First-principles data

| Compound | Symmetry | Theory | Result |
|---|---|---|---|
| Mn2PtSe6 | No. 12 | r2SCAN+rVV10 | B/G 1.88; longitudinal wave velocity 3.07 km/s; transverse elastic wave velocity vt 1.72 km/s; average speed of sound 1.91 km/s; Debye temperature (ΘD) 203 K; κ_min 0.46 W m⁻¹ K⁻¹ |
| manganoquadratite (AgMnAsS3) | - | r2SCAN | band gap pressure coefficient -61.5 meV/GPa; computed band-gap deformation potential dE_g/d ln V 2.99 eV; computed direct-gap volume deformation potential aV 2.99 eV; d ln M/d ln V 0.12; K 48.6 GPa |
| orthorhombic ZnCl2 | - | HSE06 | computed Eg 5.59 eV |
| Zr2PdZn6 | No. 164 | r2SCAN | atomic volume 16.0 A^3/atom |
| CsCaVO4 | No. 11 | r2SCAN | electron effective mass in a direction tilted 4 degrees from the a axis 4.6 m₀; b-axis electron effective mass 5.4 m₀; me* (4° from c*) 18 m₀ |
| BiCrCl6 | No. 5 | HSE06 | largest absolute integrated magnetization in any Cr atomic sphere 2.76 Bohr magnetons |
| Zr4PtCu | No. 65 | r2SCAN | absorption cross section per unit volume of a small sphere in water from 400 to 700 nm 14 μm²/μm³; absorption cross section per unit volume of a small sphere in water from 700 to 1350 nm 4.1 μm²/μm³ |
| ZrRuGa5 | No. 123 | r2SCAN | 450 nm reflectance 45 %; 550 nm reflectance 45 %; 633 nm reflectance 51 %; 650 nm reflectance 51 % |